Calculated properties

TASK on r2SCAN geometries predicts that InN (P63mc) with Ge on 6.25% of the In sites (2.0×10²¹ cm⁻³) (periodic array of neutral dopants, at the undoped r2SCAN lattice, no spin-orbit coupling) (remark: the same calculation in HSE06 missed its lab check) has a rise of the absorption edge (undoped host with as many electrons in rigid bands) of 2.334 eV, an optical effective mass (undoped host with as many electrons in rigid bands) of 0.525 m_e and a unscreened plasma energy (undoped host with as many electrons in rigid bands) of 2.30 eV.

r2SCAN predicts that Zn2SnO4 (P4122) with W/(W+Sn) = 6.25% (7.7×10²⁰ cm⁻³) (without spin-orbit coupling, periodic arrangement of neutral dopant atoms, undoped bulk r2SCAN cell dimensions) (remark: the same calculation in HSE06 missed its lab check; dopant states pin the Fermi level, so the carrier count is an estimate) has a rise of the absorption edge (undoped host with as many electrons in rigid bands) of 0.908 eV, an optical effective mass (undoped host with as many electrons in rigid bands) of 0.390 m_e and a unscreened plasma energy (undoped host with as many electrons in rigid bands) of 1.57 eV.

TASK on r2SCAN geometries gives InGaZnO4:B (R3m, 11.1% substitution on the Zn site, [B] = 1.4×10²¹ cm⁻³) (crystalline, Ga and Zn in distinct layers, ordered neutral dopants, lattice constants fixed at pristine r2SCAN values, dopant site symmetry m, SOC neglected) (remark: the same calculation in HSE06 missed its lab check; another form is close in energy, and other methods may prefer it) a rise of the absorption edge (undoped host with as many electrons in rigid bands) of 1.265 eV, an optical effective mass (undoped host with as many electrons in rigid bands) of 0.476 m_e and a unscreened plasma energy (undoped host with as many electrons in rigid bands) of 1.99 eV.

HSE06 on r2SCAN geometries gives Al-doped wurtzite CdS (P6₃mc) with Al on 2.78% of the Cd sites (5.5×10²⁰ cm⁻³) (without spin-orbit coupling, r2SCAN+rVV10 cell size and shape kept as before doping, periodically spaced neutral dopants) (remark: this method missed its lab check) a rise of the absorption edge (undoped host with as many electrons in rigid bands) of 1.106 eV, an optical effective mass (undoped host with as many electrons in rigid bands) of 0.358 m_e and a unscreened plasma energy (undoped host with as many electrons in rigid bands) of 1.46 eV.

r2SCAN predicts that InSb (F-43m) with Sn replacing 1.56% of the In atoms (2.3×10²⁰ cm⁻³) (without spin-orbit coupling, r2SCAN+rVV10 cell size and shape kept as before doping, periodically spaced neutral dopants) (remark: the same calculation in HSE06 missed its lab check) has a rise of the absorption edge (undoped host with as many electrons in rigid bands) of 0.889 eV, an optical effective mass (undoped host with as many electrons in rigid bands) of 0.161 m_e and a unscreened plasma energy (undoped host with as many electrons in rigid bands) of 1.39 eV.

TASK on r2SCAN geometries gives MgZnO2 (Pmc21) with 6.25% of the Zn sites occupied by In (1.3×10²¹ cm⁻³) (periodically doped ordered alloy, neutral impurities, r2SCAN cell parameters from before doping, excluding SOC) (remark: the same calculation in HSE06 missed its lab check) a rise of the absorption edge (undoped host with as many electrons in rigid bands) of 1.032 eV, an optical effective mass (undoped host with as many electrons in rigid bands) of 0.515 m_e and a unscreened plasma energy (undoped host with as many electrons in rigid bands) of 1.88 eV.

TASK on r2SCAN geometries predicts that crystalline germanium (Fd-3m) with 6.8×10²⁰ cm⁻³ of magnesium impurities occupying 1.56% of the lattice sites (neutral dopants on a regular lattice, r2SCAN cell of the dopant-free crystal, SOC off, L valley used for the CBM) (remark: the same calculation in HSE06 missed its lab check) has a rise of the absorption edge (undoped host with as many holes in jellium) of 0.967 eV, an optical effective mass (undoped host with as many holes in jellium) of 0.299 m_e and a unscreened plasma energy (undoped host with as many holes in jellium) of 2.51 eV.

TASK on r2SCAN geometries predicts that Fd-3m Ge with [Cd_Ge] = 1.4×10²¹ cm⁻³ (3.12% of lattice sites) (neutral dopants on a regular lattice, r2SCAN cell of the dopant-free crystal, SOC off, L valley used for the CBM) (remark: the same calculation in HSE06 missed its lab check) has a rise of the absorption edge (undoped host with as many holes in rigid bands) of 1.384 eV, an optical effective mass (undoped host with as many holes in rigid bands) of 0.341 m_e and a unscreened plasma energy (undoped host with as many holes in rigid bands) of 3.32 eV.

LAK on r2SCAN geometries predicts that ZnTe (F-43m) with Al replacing 3.12% of the Zn atoms (5.6×10²⁰ cm⁻³) (without spin-orbit coupling, r2SCAN+rVV10 cell size and shape kept as before doping, periodically spaced neutral dopants) (remark: the same calculation in HSE06 missed its lab check; the sampled k-points may miss some valleys) has a rise of the absorption edge (undoped host with as many electrons in jellium) of 0.523 eV, an optical effective mass (undoped host with as many electrons in jellium) of 0.254 m_e and a unscreened plasma energy (undoped host with as many electrons in jellium) of 1.74 eV.

HSE06 on r2SCAN geometries predicts that Fd-3m Ge with [Be_Ge] = 1.4×10²¹ cm⁻³ (3.12% of lattice sites) (neutral dopants on a regular lattice, r2SCAN cell of the dopant-free crystal, SOC off, L valley used for the CBM) (remark: this method missed its lab check) has a rise of the absorption edge (undoped host with as many holes in jellium) of 1.225 eV, an optical effective mass (undoped host with as many holes in jellium) of 0.357 m_e and a unscreened plasma energy (undoped host with as many holes in jellium) of 3.25 eV.

r2SCAN gives the P-4m2 phase of GaAlAs2 with silicon substituted for 3.12% of its arsenic atoms (6.8×10²⁰ dopants per cm³) (periodically doped ordered alloy, neutral impurities, r2SCAN cell parameters from before doping, excluding SOC) (remark: the same calculation in HSE06 missed its lab check) a rise of the absorption edge (undoped host with as many holes in rigid bands) of 0.266 eV, an optical effective mass (undoped host with as many holes in rigid bands) of 0.484 m_e and a unscreened plasma energy (undoped host with as many holes in rigid bands) of 1.40 eV.

LAK on r2SCAN geometries gives Ce-substituted beta-Ga2O3 (C2/m, Ga-site fraction 1.67%, dopant concentration 6.3×10²⁰ cm⁻³) (charge-neutral periodic doping, site bonded to 6 oxygen atoms, cell fixed to the undoped r2SCAN lattice, no spin-orbit interaction) (remark: the same calculation in HSE06 missed its lab check; dopant states pin the Fermi level, so the carrier count is an estimate) a rise of the absorption edge (undoped host with as many electrons in rigid bands) of 0.357 eV, an optical effective mass (undoped host with as many electrons in rigid bands) of 0.319 m_e and a unscreened plasma energy (undoped host with as many electrons in rigid bands) of 0.811 eV.